Calculated properties

GaIn₂AlAsP₃ (space group Cm) was studied in DFT (LDA) (remark: doubtful: it includes the strain energy of another functional's geometry), where its mixing energy relative to AlIn₂GaAs₄ and AlIn₂GaP₄ in the P4̄2m structure equals 4.538 meV/atom. Within PBEsol+D3(BJ), GaIn₂AlAs₃P (space group Cm) is found to have a mixing energy relative to AlIn₂GaAs₄ and AlIn₂GaP₄ in the P4̄2m structure of 4.028 meV/atom.